Calculated properties

formula & system & theory & remark & result \\
\hline
Y–Nb pair (neutral atoms, isolated) & lowest electronic state found, relative to the separate atoms & scalar-relativistic r2SCAN & not checked against measurements & V(r = 0.3 Å) 9821.2 eV; V(r = 0.4 Å) 4666.7 eV; V(r = 0.45 Å) 3343.0 eV; V(r = 0.5 Å) 2385.0 eV; V(r = 0.6 Å) 1312.3 eV; V(r = 0.7 Å) 787.2 eV \\
Si–Ar pair (neutral atoms, isolated) & lowest electronic state found, relative to the separate atoms & scalar-relativistic Hartree-Fock & not checked against measurements & V(r = 0.15 Å) 9135.6 eV; V(r = 0.2 Å) 5275.9 eV; V(r = 0.25 Å) 3320.2 eV; V(r = 0.3 Å) 2256.3 eV; V(r = 0.35 Å) 1640.1 eV; V(r = 0.4 Å) 1199.8 eV \\
Co–Ag pair (neutral atoms, isolated) & lowest electronic state found, relative to the separate atoms & scalar-relativistic ωB97M-V & not checked against measurements & V(r = 1.3 Å) 35.77 eV; V(r = 1.4 Å) 23.20 eV; V(r = 1.5 Å) 14.83 eV; V(r = 1.6 Å) 9.223 eV; V(r = 1.8 Å) 2.855 eV; V(r = 2 Å) 0.156 eV \\
H–Xe pair (neutral atoms, isolated) & lowest electronic state found, relative to the separate atoms & scalar-relativistic LDA & not checked against measurements & V(r = 0.05 Å) 10035.4 eV; V(r = 0.07 Å) 6262.5 eV; V(r = 0.1 Å) 3634.8 eV; V(r = 0.125 Å) 2519.5 eV; V(r = 0.15 Å) 1846.5 eV; V(r = 0.2 Å) 1108.7 eV \\
an isolated pair of neutral C and W atoms & lowest electronic state found, relative to the separate atoms & scalar-relativistic PBE0 & not checked against measurements; lacks spin-orbit coupling, which matters here & V(r = 0.8 Å) 122.9 eV; V(r = 0.9 Å) 69.85 eV; V(r = 1 Å) 38.99 eV; V(r = 1.1 Å) 20.53 eV; V(r = 1.2 Å) 9.299 eV; V(r = 1.3 Å) 2.447 eV \\
O–Zn pair (neutral atoms, isolated) & lowest electronic state found, relative to the separate atoms & scalar-relativistic ωB97M-V & not checked against measurements & V(r = 0.125 Å) 11408.5 eV; V(r = 0.15 Å) 8211.7 eV; V(r = 0.2 Å) 4653.0 eV; V(r = 0.25 Å) 2908.5 eV; V(r = 0.3 Å) 1959.8 eV; V(r = 0.35 Å) 1352.8 eV \\
an isolated pair of neutral Mg and Ar atoms & lowest electronic state found, relative to the separate atoms & scalar-relativistic CCSD(T) & not checked against measurements & V(r = 2.6 Å) 0.528 eV; V(r = 2.8 Å) 0.338 eV; V(r = 3 Å) 0.209 eV; V(r = 3.25 Å) 0.108 eV; V(r = 3.5 Å) 0.049 eV; V(r = 3.75 Å) 0.017 eV \\
F–Ne pair (neutral atoms, isolated) & lowest electronic state found, relative to the separate atoms & scalar-relativistic CCSD(T) & not checked against measurements & V(r = 2.2 Å) 0.072 eV; V(r = 2.4 Å) 0.019 eV \\
isolated system of two neutral tellurium atoms & lowest electronic state found, relative to the separate atoms & scalar-relativistic PBE0 & not checked against measurements & V(r = 0.8 Å) 778.0 eV; V(r = 0.9 Å) 495.2 eV; V(r = 1 Å) 315.8 eV; V(r = 1.1 Å) 204.9 eV; V(r = 1.2 Å) 135.7 eV; V(r = 1.3 Å) 91.39 eV \\
H–Kr pair (neutral atoms, isolated) & lowest electronic state found, relative to the separate atoms & scalar-relativistic Hartree-Fock & not checked against measurements & V(r = 0.25 Å) 468.7 eV; V(r = 0.3 Å) 314.8 eV; V(r = 0.35 Å) 223.9 eV; V(r = 0.4 Å) 166.0 eV; V(r = 0.45 Å) 126.2 eV; V(r = 0.5 Å) 97.29 eV \\
Sc–Kr pair (neutral atoms, isolated) & lowest electronic state found, relative to the separate atoms & scalar-relativistic r2SCAN & not checked against measurements & V(r = 0.25 Å) 8169.1 eV; V(r = 0.3 Å) 5344.2 eV; V(r = 0.35 Å) 3711.2 eV; V(r = 0.4 Å) 2612.4 eV; V(r = 0.45 Å) 1837.2 eV; V(r = 0.5 Å) 1331.6 eV \\
an isolated pair of neutral Cu and Br atoms & lowest electronic state found, relative to the separate atoms & scalar-relativistic PBE0 & not checked against measurements & V(r = 0.25 Å) 10326.1 eV; V(r = 0.3 Å) 6811.5 eV; V(r = 0.35 Å) 4491.9 eV; V(r = 0.4 Å) 3087.2 eV; V(r = 0.45 Å) 2212.4 eV; V(r = 0.5 Å) 1616.4 eV \\
Cu–I pair (neutral atoms, isolated) & lowest electronic state found, relative to the separate atoms & scalar-relativistic PBE0 & not checked against measurements & V(r = 1.3 Å) 37.74 eV; V(r = 1.4 Å) 23.19 eV; V(r = 1.5 Å) 13.74 eV; V(r = 1.6 Å) 7.543 eV; V(r = 1.8 Å) 0.812 eV; V(r = 2 Å) -1.946 eV \\
Sb–Au pair (neutral atoms, isolated) & lowest electronic state found, relative to the separate atoms & scalar-relativistic r2SCAN & not checked against measurements & V(r = 0.4 Å) 8693.2 eV; V(r = 0.45 Å) 6063.1 eV; V(r = 0.5 Å) 4380.0 eV; V(r = 0.6 Å) 2453.9 eV; V(r = 0.7 Å) 1418.2 eV; V(r = 0.8 Å) 842.8 eV \\
Cl–Ag pair (neutral atoms, isolated) & lowest electronic state found, relative to the separate atoms & scalar-relativistic Hartree-Fock & not checked against measurements & V(r = 1.2 Å) 47.68 eV; V(r = 1.3 Å) 31.27 eV; V(r = 1.4 Å) 20.22 eV; V(r = 1.5 Å) 12.66 eV; V(r = 1.6 Å) 7.472 eV; V(r = 1.8 Å) 1.541 eV \\
He–Fe pair (neutral atoms, isolated) & lowest electronic state found, relative to the separate atoms & scalar-relativistic ωB97M-V & not checked against measurements & V(r = 0.6 Å) 69.45 eV; V(r = 0.7 Å) 41.82 eV; V(r = 0.8 Å) 25.58 eV; V(r = 0.9 Å) 15.74 eV; V(r = 1 Å) 9.799 eV; V(r = 1.1 Å) 6.269 eV \\
isolated system of two neutral titanium atoms & lowest electronic state found, relative to the separate atoms & scalar-relativistic r2SCAN & not checked against measurements & V(r = 0.5 Å) 941.4 eV; V(r = 0.6 Å) 535.6 eV; V(r = 0.7 Å) 291.6 eV \\
He–Cl pair (neutral atoms, isolated) & lowest electronic state found, relative to the separate atoms & scalar-relativistic LDA & not checked against measurements & V(r = 0.6 Å) 66.59 eV; V(r = 0.7 Å) 38.96 eV; V(r = 0.8 Å) 24.16 eV; V(r = 0.9 Å) 16.09 eV; V(r = 1 Å) 11.03 eV; V(r = 1.1 Å) 7.569 eV \\
an isolated pair of neutral Se and Rb atoms & lowest electronic state found, relative to the separate atoms & scalar-relativistic ωB97M-V & not checked against measurements & V(r = 1.3 Å) 50.90 eV; V(r = 1.4 Å) 34.51 eV; V(r = 1.5 Å) 23.61 eV; V(r = 1.6 Å) 16.32 eV; V(r = 1.8 Å) 7.357 eV; V(r = 2 Å) 2.507 eV \\
Tc–Cd pair (neutral atoms, isolated) & lowest electronic state found, relative to the separate atoms & scalar-relativistic MP2 & not checked against measurements & V(r = 0.9 Å) 348.7 eV; V(r = 1 Å) 218.8 eV; V(r = 1.1 Å) 141.7 eV; V(r = 1.2 Å) 93.65 eV; V(r = 1.3 Å) 62.25 eV; V(r = 1.4 Å) 41.79 eV \\
an isolated pair of neutral V and Bi atoms & lowest electronic state found, relative to the separate atoms & scalar-relativistic PBE0 & not checked against measurements; lacks spin-orbit coupling, which matters here & V(r = 1.6 Å) 16.92 eV; V(r = 1.8 Å) 6.578 eV; V(r = 2 Å) 1.596 eV; V(r = 2.2 Å) -0.654 eV; V(r = 2.4 Å) -1.519 eV \\
H–Sr pair (neutral atoms, isolated) & lowest electronic state found, relative to the separate atoms & scalar-relativistic PBE0 & not checked against measurements & V(r = 0.05 Å) 7320.5 eV; V(r = 0.07 Å) 4588.4 eV; V(r = 0.1 Å) 2695.4 eV; V(r = 0.125 Å) 1879.2 eV; V(r = 0.15 Å) 1367.5 eV; V(r = 0.2 Å) 790.4 eV \\
Ti–Ta pair (neutral atoms, isolated) & lowest electronic state found, relative to the separate atoms & scalar-relativistic Hartree-Fock & not checked against measurements; lacks spin-orbit coupling, which matters here & V(r = 1 Å) 136.5 eV; V(r = 1.1 Å) 86.06 eV; V(r = 1.2 Å) 54.66 eV; V(r = 1.3 Å) 34.98 eV; V(r = 1.4 Å) 22.06 eV; V(r = 1.5 Å) 14.11 eV \\
an isolated pair of neutral C and Kr atoms & lowest electronic state found, relative to the separate atoms & scalar-relativistic CCSD(T) & not checked against measurements & V(r = 1.5 Å) 4.725 eV; V(r = 1.6 Å) 3.139 eV; V(r = 1.8 Å) 1.431 eV; V(r = 2 Å) 0.659 eV; V(r = 2.2 Å) 0.291 eV; V(r = 2.4 Å) 0.112 eV \\